Ba2InSbO6 [Fm-3m]
functional: r2SCAN
mean refractive index change per unit pressure: -4.59 10⁻³ per GPa
maximum stress-optic coefficient: 1.48 per TPa
maximum acousto-optic figure of merit M$_{2}$ for longitudinal waves: 1.81 10⁻¹⁵ s³/kg
maximum Brillouin figure of merit n⁷p²/(ρv): 72.8 10⁻⁹ m² s/kg

B$_{4}$SrY [P6/mmm]
functional: r2SCAN, for the best-conducting or the mean polarisation
E$_{pl}$ of the lowest plasmon mode (best-conducting or average polarization): 15.77 eV

phase III KNO$_{3}$
functional: r2SCAN
hydrostatic piezoelectric coefficient d$_{h}$: 17.8 pC/N
algebraically smallest principal piezoelectric strain constant under a polar-axis field: -4.0 pC/N
max. piezoelectric shear coefficient d$_{shear}$: 27.1 pC/N
highest piezoelectric coupling k² for thickness-shear vibration: 11.6 %

C$_{2}$Mg [P4$_{2}$/mnm]
functional: rev-vdW-DF2
volume per atom: 12.8 Å³/atom

MnAgAs [P4/nmm]
functional: r2SCAN
energy above the lowest-energy combination of other phases: 77 meV atom⁻¹

RhSbSr [P-6m2]
functional: LDA
net magnetic moment μ: 0.00 μ_B/atom

ReTcTi [P4/mmm]
functional: r2SCAN
volumetric mass density: 12.48 g/cm3
cohesion energy: 6.51 eV atom⁻¹
density of states at the Fermi level: 0.646 per eV per atom

Li$_{3}$PbPd$_{4}$ [P4/mmm]
functional: r2SCAN
ΔH$_{f}$: -0.43 eV atom⁻¹

BaHfN$_{2}$ [P4/nmm]
functional: r2SCAN
remark: without LO-TO splitting
ω$_{max}$(Γ): 717 cm⁻¹

AuLiPSnSr [P4/nmm]
functional: r2SCAN
calculated band-gap energy: 0.00 eV

As$_{2}$CuLiMn$_{2}$ [P4$_{2}$/nmc]
functional: r2SCAN
maximum local magnetic moment: 3.96 μB
saturation magnetization: 0.00 T
energy of the lowest non-ferromagnetic order relative to the ferromagnetic state: -409 meV per magnetic atom

C$_{4}$O$_{5}$Zr [P1]
functional: r2SCAN+rVV10
ΔH$_{f}$: -1.40 eV atom⁻¹